Computed values

We ran PET-MAD-S 1.6 (machine-learned potential) on CuY2Zn in Fm-3m and found that its cell volume per atom is 22 Å³/atom.
We ran GGA-PBE on MoNbS8Ta2 in Pmmm and found that its formation energy per atom is -0.8 eV atom⁻¹.
When an isolated sheet of In2SSe in P3m1 (3-layer-thick film) is calculated with PBE+D3(BJ) (remark: doubtful), the IP is 5.8 eV.
We ran GGA-PBEsol on Al2Cu in P-3m1 and found that its unit-cell parameter a is 2.846 Å and its unit cell dimension c is 6.149 Å.
We ran GGA-PBE on AsCs4P2Sb3 in Cm and found that its ρ_calc is 3.713 g/cc, its mean nearest-neighbour (NN) spacing is 3.010 Å, its unit-cell parameter a is 9.992 Å, its b-axis lattice constant is 11.02 Å, its unit cell dimension c is 9.647 Å and its interaxial angle β in the conventional cell is 119.5 degrees.
We ran GGA-PBE on Al2GaN4Sc in P2/m and found that its cell volume per atom is 10 Å³/atom.
We ran HSE06@PBE on a neutral Ga-on-In antisite defect (GaIn) in Ga3InS2Se2 in P3m1 (calculated in a cell of 32 atoms) and found that its calculated largest spacing between adjacent energy levels near the Fermi level is 1.723 eV and its calculated gap between the highest occupied and lowest unoccupied levels is 1.723 eV.
We ran r²SCAN+D3(BJ) on O8S2V in R3 and found that its largest local magnetic moment (spin contribution) is 1.144 Bohr magnetons.
When a neutral missing Ga atom (VGa) in AlAs3Ga2 in I-4m2 (calculated in a cell of 54 atoms) is calculated with r²SCAN (remark: doubtful: the moment doesn't fit the electron count, so bands are partly filled on this k-mesh), the total magnetic moment per cell is 1.25 Bohr magnetons and the largest local magnetic moment (spin contribution) is 0.155 Bohr magnetons.
When the (111) facet of cuprite-type Ag2O (slab thickness = 5.4 Å) is calculated with DFT-LDA, the electron affinity χ is 4.9 eV.
We ran vdW-DF-cx on the (11-20) facet of AgCrS2 in R3m (slab thickness = 3.5 Å) (remark: doubtful: it includes the strain energy of another functional's geometry) and found that its surface energy is 0.7 J/m^2.
We ran GGA-PBEsol on AlO3Sc in R32 and found that its average electron effective mass is 1.81 m0.
We ran DFT-LDA on the (110) facet of Na2PS3 in C2/m (slab thickness = 5.6 Å) and found that its electron affinity χ is 2.0 eV.
When the (100) facet of Ge2Hf3 in P4/mbm (slab thickness = 3.5 Å) is calculated with rVV10, the WF is 4.1 eV.
When Ga replacing Si (GaSi) (10-fold site) in PdRuSi4 in R-3m (1-in-16 replacement) is calculated with r²SCAN, the density of states within about 0.4 eV of the Fermi energy is 0.376 states/eV per atom.
We ran MACE-MPA-0 (machine-learned potential) on CSi9 in Imm2 and found that its cell volume per atom is 18 Å³/atom.
We ran PW91 on the (11-20) surface of WP in P-6m2 (6.4 Å film) and found that its WF is 4.6 eV.
We ran revTPSS on Mo replacing Ta (MoTa) in AlO4Ta in P2/c (1-in-4 replacement) and found that its total magnetic moment per cell is 1 Bohr magnetons and its largest local magnetic moment (spin contribution) is 0.787 Bohr magnetons.
We ran GGA-PBE on the (110) surface of PtPdSi in F-43m (10.1 Å film) and found that its mean nearest-neighbour (NN) spacing is 2.446 Å, its distance between the top and bottom atomic planes of the slab is 8.123 Å and its minimum distance between any two atoms is 2.416 Å.
We ran r²SCAN on the (100) facet of Ge2PbSi in Pmn2_1 (slab thickness = 8.4 Å) (remark: doubtful: it includes the strain energy of another functional's geometry) and found that its surface energy is 0.8 J/m^2.
When a neutral Sb-on-Te antisite (site 4 of 5) in Sb6Se4Te5 in P1 (30-atom cell) is calculated with PBE+D3(BJ), the average nearest-neighbor outward relaxation at the defect site is -0.106 Å and the maximum host-atom displacement is 0.144 Å.
We ran DFT-LDA on a thin film exposing the (001) face of Fe (about 8 Å thick, with nickel in place of the outermost iron) (remark: doubtful: the cells may be in different spin or electronic states, so their differences needn't come from the stated change) and found that its net magnetization is 1.6 μ_B/atom.
We ran GGA-PBE on the (110) facet of cubic FeSbV (slab thickness = 8.2 Å) (remark: doubtful) and found that its WF is 4.4 eV.
When GaO6Sc3 in R-3 is calculated with SCAN (remark: doubtful: it includes the strain energy of another functional's geometry), the mixing enthalpy with respect to R-3 Sc2O3 and R-3 Ga2O3 is 20.93 meV/atom.
When the (111) facet of C in Fd-3m (H-capped slab of thickness 10.3 Å) is calculated with GGA-PBE, the electron affinity χ is 0.8 eV.
When a neutral Si vacancy (site 2 of 4) in Ge3Si2 in Cm (30-atom cell) is calculated with GGA-PBEsol, the calculated gap between the highest occupied and lowest unoccupied levels is 0.000 eV.
We ran SCAN on HfN5Zr4 in I4/m and found that its density of states within about 0.4 eV of the Fermi energy is 0.320 states/eV per atom.
When Al3Ga2P5 in I-4m2 is calculated with GFN1-xTB (tight binding), the highest Γ-point phonon frequency of the simulation cell is 415.8 cm^-1.
When Ag replacing Zn (AgZn) in Sb2SiZn in R3m (1-in-7 replacement) is calculated with r²SCAN+SOC (remark: doubtful: it includes the strain energy of another functional's geometry), the substitution energy is 0.9 eV.
We ran BLYP on the (010) facet of GeSi in Cm (H-capped slab of thickness 6.0 Å) and found that its IP is 4.6 eV.
We ran PET-OMAD-S (machine-learned potential) on a neutral S vacancy (site 1 of 3) in a sheet of Hf2ZrSeS5 (36-atom cell, from the pure elements) and found that its E_form is 2.8 eV.
When the (001) facet of anhydrite (CaO4S) (slab thickness = 10.5 Å) is calculated with r²SCAN+D3(BJ) (remark: doubtful: it includes the strain energy of another functional's geometry), the surface energy is 0.6 J/m^2.